Computed values

Task: estimate the rev-vdW-DF2//r²SCAN+rVV10 result for the reaction [C4H9S]* + CoCp(CO)2 → [C4H9S]Co(C5H5)(CO)* + CO (CoCp(CO)2 = dicarbonyl(cyclopentadienyl)cobalt) at a full inhibitor layer of butanethiol (bound by BuSH → C4H9S* + ½ H2; 5.7 per nm²), less one molecule per cell, on Ru (0001), bare (1.57 nm² periodic slab model) (remark: not checked against measurements; a spectator ligand has slipped on or left its metal).
Answer: reaction energy before product desorption, relative to the separated reactants -0.31 eV

Q: What does rev-vdW-DF2//r²SCAN+rVV10 give for the reaction N-H* + PCl3 → N-PCl2* + HCl on amorphous Si3N4 with 4.3 NH2 and 4.3 NH per nm² (1.16 nm² cell) (remark: not checked against measurements; its edge-sharing tetrahedra may be unusually reactive; one patch of a glass that a learned potential made; the slab has a lower form)?
A: The reaction energy from the separated reactants to the separated products is -0.65 eV.